First-principles data

According to r2SCAN meta-GGA, ScMgYS4 (space group Imma, #74) has an E_form of -2.1 eV/atom.